First-principles data

| Crystal | Space group | System | Method | Remark | Result |
|---|---|---|---|---|---|
| the gas-phase dissociation RuOBr⁻ → RuBr + O⁻ | - | - | ωB97M-V//ωB97X-D3(BJ) | not checked against measurements; unsure, as CCSD(T) disagrees | energy of dissociation at 0 K 5.42 eV |
| splitting of a free GaI₂ molecule into neutral GaI and I fragments | - | - | r²SCAN-D4//ωB97X-D3(BJ) | not checked against measurements | BDE at 0 K 1.28 eV |
| system of two uncharged Cl atoms in free space | - | unrestricted formalism, lowest electronic state obtained | scalar-relativistic LDA | unlike r2SCAN's | number of spin-up minus spin-down electrons with the atoms 0.15 Å apart 0.00; number of spin-up minus spin-down electrons with the atoms 0.2 Å apart 0.00; number of spin-up minus spin-down electrons with the atoms 0.25 Å apart 0.00 |
| Pb₂ZrTiO₆ (PZT 50/50) | #160 | Cl_O, Wyckoff position 9b, coordinated by 1 Ti and 1 Zr at 2.05 Å on average, elemental reservoirs | rev-vdW-DF2 with HSE06 band edges | not converged with the cell's size; not checked against measurements | defect formation energy E^f for a mid-gap Fermi level 2.12 eV; defect charge state q (EF at midgap) 1 e |
| gas-phase reaction [Hf(NMe2)4]2 → 2 Hf(NMe2)4 | - | - | PBE0-D3(BJ) | not checked against measurements | dissociation enthalpy at 298 K 53.2 kJ mol⁻¹; ΔrS(298 K, 1 bar) 284 J/(mol K) |
| reaction AlH3(N(CH3)3)* → AlH2(N(CH3)3)* + H* on Ru(0001) precovered with 13.8 Al per nm² | - | supercell area of 1.02 nm² | RPBE//rev-vdW-DF2 | the surface itself rearranges; no saddle, as the path falls straight to the products; further bonds break past the saddle | barrier along the proposed path, relative to the gas-phase reactant 0.00 eV |
| aqueous cleavage of the Si-O bond of Si(CH3)3-OSi(OH)3 (a cluster model of a silylated oxide or low-k film) by HF2⁻ with NH4⁺ | - | 3 additional explicit water molecules, 1 M preassociated etchant, direct pathway without adduct formation | LC-ωPBE-D3(BJ)/SMD//B3LYP-D4 | this method missed its lab check | ΔG‡ at 25 °C (maximum rise in G from the reactants or any prior minimum) 81.5 kJ mol⁻¹; base-10 logarithm of the per-bond Eyring rate in s⁻¹ at 25 °C and a pre-associated etchant concentration of 1 mol L⁻¹ -1.5 |
| bare anatase TiO2(101) | - | etch step COF2(g) → COF (on 1 O and 1 Ti) + F (on 1 Ti) (COF2 breaking its C-F bond), 1.16 nm² cell | rev-vdW-DF2//r²SCAN+rVV10 | not checked against measurements; the path starts from an adduct; the saddle covers only a later part of the step; the saddle covers only part of the step | reverse activation barrier 1.30 eV |
| SiH₄ on OH/H-terminated GaN(101̄0), one OH per top Ga and one H per top N | - | molecular adsorbate, areal density 1.01 nm⁻² | HSE06-D3//r²SCAN+rVV10 | not checked against measurements | adsorption energy, negative when adsorption is favourable -0.36 eV |
| the aqueous conversion of [Al(C5H8NO4)(OH)(H2O)4]⁺ (octahedral, singlet, ligand bound by 1 carboxyl O, protonated at amine N) to [Al(C5H7NO4)(H2O)3]⁺ (octahedral, singlet, ligand bound by 1 amine N and 2 carboxyl O) | - | balanced by liquid water; ligand, in any protonation state: L-glutamate | ωB97M-V/SMD//B3LYP-D4 with 12 explicit outer waters and a learned potential's vibrations | not checked against measurements; unsure by about 10 kJ/mol | change in standard Gibbs free energy at 25 °C 9.0 kJ mol⁻¹ |
| amorphous InGaZnO_x (In/Ga/Zn molar ratio 3/1/2) | - | O atom (neighbours Zn at 1.92 Å (which has 4 O), Zn at 2.08 Å (4 O), In at 2.17 Å (6 O), In at 2.24 Å (5 O); 1.94 Å from the defect) at an O vacancy (charge +2; the missing O was bonded to 2 In and 1 Zn; nearest metals Zn at 2.0 Å, In at 2.3 Å, In at 2.6 Å, Ga at 3.2 Å and Zn at 3.3 Å), broadening of 1 eV, energy axis shifted so the ZnO peak matches experiment | r²SCAN with half a core hole | not checked against measurements; a learned potential made the glass | O K-edge absorption cross section at the 1st of 3 peaks 1.21 Mb; O K-edge XAS intensity at the top of peak 2 of 3 (as a cross section) 0.83 Mb; absolute height of the 3rd of 3 oxygen K-edge absorption peaks 0.46 Mb |
| gas-phase dissociative electron attachment e⁻ + HfMe4 → HfMe3 + CH3⁻ | - | - | CCSD(T)//ωB97X-D3(BJ) | not checked against measurements | minimum energy thermochemically required for the reaction at 0 K 3.45 eV |
| polar orthorhombic (Pca21) Hf0.5Zr0.5O2 with Sr on 3.12% of the cation sites and compensating vacancies on 1.56% of the O sites | - | stress-free, one quasi-random Zr16Hf15SrO63 cell, uniform polarization reversal with oxygen crossing the cation planes, through Pbcm | r²SCAN+rVV10 | not checked against measurements | energy barrier for polarization reversal 145.7 meV per formula unit; energy of the polarization-reversed state with respect to the starting state, for a fixed dopant arrangement 0.8 meV per formula unit; spontaneous polarization Ps (half the switched charge along c) 65.2 μC cm⁻² |
| Ti_Zn-H complex near the a-Al₂O₃/a-InGaZn₄O₇ interface | - | 2.3 Å into the a-InGaZn₄O₇ from interface 1 | r2SCAN | one site in one model; includes a wider rearrangement of the stack; not checked against measurements | energy released on binding a free H atom, with the Fermi level at the valence-band maximum of amorphous InGaZn₄O₇ 3.90 eV; hydrogen binding energy (positive when bound, relative to the free atom) for a midgap Fermi level in amorphous InGaZn₄O₇ 3.24 eV; Eb(H) at EF = EC of a-InGaZn₄O₇ (vs. free H atom, Eb > 0 means bound) 2.58 eV |
| GaAs (gallium arsenide) | - | B_As, charge state 0 | r2SCAN | - | Ga Bader charge averaged over 3 atoms located 2.1 Å from the center of the defect 0.60 e; net atomic charge from Bader analysis for one Ga atom 3.3 Å from the center of the defect 0.62 e; As Bader charge averaged over 3 atoms located 3.6 Å from the center of the defect -0.66 e; As Bader charge averaged over 6 atoms located 4.0 Å from the center of the defect -0.67 e; Ga Bader charge averaged over 2 atoms located 4.3 Å from the center of the defect 0.66 e; As Bader charge averaged over 3 atoms located 4.4 Å from the center of the defect -0.66 e |
| gaseous Mo(C2H4)(CO)3 | - | name: tricarbonyl(ethylene)molybdenum | binary-encounter-Bethe (BEB) theory on Hartree-Fock orbitals with an ωB97M-V threshold | not checked against measurements; Hartree-Fock's electronic state may differ from DFT's | electron-impact total ionization cross section (TICS) at 8 eV 0.0735 Å²; electron-impact total ionization cross section (TICS) at 10 eV 0.893 Å²; electron-impact total ionization cross section (TICS) at 12 eV 1.88 Å²; electron-impact total ionization cross section (TICS) at 15 eV 3.38 Å²; electron-impact total ionization cross section (TICS) at 20 eV 6.53 Å²; electron-impact total ionization cross section (TICS) at 30 eV 12.1 Å² |
| monoclinic gallium oxide | - | Al_Ga-Oᵢ pair, charge +1, spin 1/2, on the Ga site with 6 O at a mean 2.00 Å, about C1 symmetry, nucleus: O with 3 Ga at 1.89 to 2.09 Å and 1 Al at 1.96 Å, 2.54 Å from the atom with the most spin | DD-PBE0 on HSE06 geometries | - | isotropic ¹⁷O HFCC -2.79 MHz; ¹⁷O anisotropic hfi parameter (A∥ − a)/2 -2.66 MHz; ¹⁷O quadrupolar coupling constant CQ -2.84 MHz; site spin magnetisation (Voronoi-cell integration) 0.012 electrons |
| gaseous SeEtCl⁻ | - | doublet, anion of: chloro(ethyl)selenium | ωB97X-D3(BJ) | - | q_Hirshfeld(Se) -0.23 e; total Hirshfeld charge of the C₂H₅ ligand -0.18 e; q_Hirshfeld(Cl) -0.59 e; Se Hirshfeld spin population 0.70; Hirshfeld spin population of the C2H5 ligand 0.05; Cl Hirshfeld spin population 0.25 |
| Ru_5 on the α-cristobalite SiO₂(101) surface, surface F concentration 4.9 nm⁻² | - | lowest-energy geometry found, no chemical reaction with the support | PBEsol | the same calculation in r2SCAN+rVV10 missed its lab check; rests on an intact structure that is metastable against reacting with the surface | E_f/atom, referenced to the bulk metal 3.42 eV; per-atom atomization energy of the supported cluster, to free atoms and the bare surface 4.35 eV; energy required to break up into separate 3- and 2-atom clusters on the surface 6.97 eV |
| interstitial H in non-crystalline InGaZnO₄ | - | site average | HSE06 | a learned potential made the glass; not checked against measurements; some of its traps are shallow in r2SCAN, and may ionise in a larger cell | energy of a hydroxyl group with two neighbouring trapped electrons, referenced to the hydride (net charge -1) -0.35 eV |
| 3C-silicon carbide | #216 | Clᵢ, 1×10²⁰ cm⁻³ of defects in the +1 charge state, neglecting phonon-carrier scattering | HSE06 (partly with r²SCAN force constants) + T-matrix and Boltzmann transport | the same calculation in r2SCAN missed its lab check on dopants that give free carriers; the defect's scattering is probably a little low; may not be converged in the phonon mesh; from a small supercell, whose images affect the defect strongly | lattice contribution to thermal conductivity at 300 K including boundary scattering with Lb = 20 nm 30.6 W m-1 K-1; lattice contribution to thermal conductivity at 300 K including boundary scattering with Lb = 100 nm 67.3 W m-1 K-1; lattice contribution to thermal conductivity at 300 K including boundary scattering with Lb = 1000 nm 114 W m-1 K-1 |
| gas-phase dissociative ionization e⁻ + SiH2(NHMe2) → SiH2 + HNMe2⁺ + 2 e⁻ | - | - | PBE0-D3(BJ)//ωB97X-D3(BJ) | not checked against measurements | minimum energy thermochemically required for the reaction at 0 K 9.55 eV |
| amorphous In-Ga-Zn oxide (In:Ga:Zn = 1:1:4) | - | O vacancy holding two H (charge +2) | r2SCAN | not checked against measurements; a learned potential made the glass; without the cell's charged background, about 0.2 eV higher per unit of positive charge; with the core hole its sign may differ | initial-state O 1s core-level shift (CLS) in binding energy versus the same atoms in the pristine host, averaged first over non-OH O within a 4 Å radius of the defect and then over 4 defect sites 0.14 eV; initial-state O 1s ⟨EB(with defect) − EB(without defect)⟩ over the same non-OH O atoms within 4 Å of the defect (minimum of 4 sites) 0.05 eV; initial-state O 1s binding energy shift (averaged over non-hydroxyl O within 4 Å of the defect, relative to the same atoms in the defect-free structure, maximum of 4 sites) 0.17 eV |
| reaction dmap* → CH3CHCH2N(CH3)CH3* + O* on Ni/Si-terminated NiSi(111) | - | dmap: 1-dimethylamino-2-propoxide | optB88-vdW//rev-vdW-DF2 | the same calculation in rev-vdW-DF2 missed its lab check; further bonds break past the saddle | intrinsic activation energy of the surface step, from the adsorbed reactant 1.06 eV |